According to rev-vdW-DF2, a 2D slab of ordered Sn0.5Ge0.5S in Pmc21 (4-layer) (remark: doubtful) has an ionization potential of 3.75 eV.
According to PBE+D4, a (110) film of CdSe (about 13 Å thick, with S for the outermost Se) has an ionization potential of 5.81 eV.